Simulation summary

Within PET-OMAD-S (machine-learned potential), a neutral germanium-on-aluminum antisite defect (site 1 of 3) in Al5Ge [Cmmm] (36-atom cell, Al-rich growth conditions) is found to have a defect formation energy of 0.01 eV. A palladium dopant on a nickel site (6-fold site) in La7Ni16 [Fmm2] (substituted fraction x = 1/32) was studied in HSE06, where its density of states within about 0.4 eV of the Fermi energy equals 0.392 states/eV per atom. Within MACE-MPA-0 (machine-learned potential), Cu2CdGeSe2S2 [Fmm2] is found to have a ΔEf of -0.38 eV per atom. Within r²SCAN+SOC, BaAuAgGe2(100) surface [I-4m2] (4.6 Å thick layer) is found to have a work function Φ of 3.16 eV. Sr2CuAsO [P21/m] was studied in r2SCAN, where its Debye temperature (elastic) equals 330.1 K. Within r2SCAN, TiPd2Zn [I4/mmm] is found to have a cell parameter a of 3.954 angstrom and a c-axis lattice parameter of 7.436 angstrom. Within HSE06, CeIrGe3(100) surface [I4mm] (4.4 Å thick layer) (remark: doubtful: it includes the strain energy of another functional's geometry) is found to have a surface formation energy of 1.18 J/m^2. Within PBEsol, a (110) film of MgTiCuIn (about 11 Å thick, with Sn for the outermost In) is found to have a computed E_gap of 0.00 eV.